Compound, Space group, lab value, Theory, Enthalpy of formation [eV per atom]
CsReO2Cl4, P21/c, -, r²SCAN, -1.5
Cr2SrB6, Immm, -, r²SCAN, -0.4
CoC8O4F4·4H2O, P-1, -, r²SCAN+U+rVV10, -1.0
Sr5InAl5, P-6m2, -, r²SCAN, -0.3
Rh4PdPt3, C2/m, -, r²SCAN, 0.0
BiCuF5, C2/c, -, r²SCAN+U, -2.3
Ba2GeSb4S10, P42/mbc, -, r²SCAN+rVV10, -0.9
Na3Ag3ZnCl8, R-3m, -, r²SCAN, -1.4
Pd19Ge12, C2, -, r²SCAN, -0.4
Mg2Si, P-62m, "Mg2Si (cubic, Fm-3m): formation enthalpy -63.59 kJ/mol, or -0.2197 eV/atom", r²SCAN, -0.1
SrZn12, I4/mmm, -, r²SCAN, -0.1
Co6Nb5Ta2, R-3m, -, r²SCAN, -0.1
Zr2Ni6Zn, P-3m1, -, r²SCAN, -0.3
Lu3SCl7, P3m1, -, r²SCAN+rVV10, -2.5
Pt5VP, P4/mmm, -, r²SCAN, -0.5
Bi2HfCs2, Ibam, -, r²SCAN+rVV10, -0.5
Ir2La5, C2/c, -, r²SCAN, -0.6
FeSn3Te, Pm-3m, -, r²SCAN+rVV10, 0.1
CsRbGa2As2O7, Imm2, -, r²SCAN, -1.8
RbCuAu2S2, C2/m, -, r²SCAN+rVV10, -0.5
GaCu2Ca5, I4/mcm, -, r²SCAN, -0.2
Au2La6NS, P21/c, -, r²SCAN+rVV10, -1.2
RhNiTa2, P4mm, -, r²SCAN, -0.4
VHf2LiF11, C2/m, -, r²SCAN+U, -3.8
Rb3CsS2, P-4m2, -, r²SCAN+rVV10, -1.2
Cd2CuRb3Cl9, C2/m, -, r²SCAN+U+rVV10, -1.6
Pu2BiK3Se6, C2/m, -, r²SCAN+rVV10, -1.5
AlPd2La5, I4/mcm, -, r²SCAN, -0.5
RhCuAl2, Cmme, -, r²SCAN, -0.8
C18H14FNO2, P-1, -, r²SCAN+rVV10, -0.2
Ba2Mn2PuN6, R-3m, -, r²SCAN, -0.9
Al6CuBa, P4/mmm, -, r²SCAN, -0.2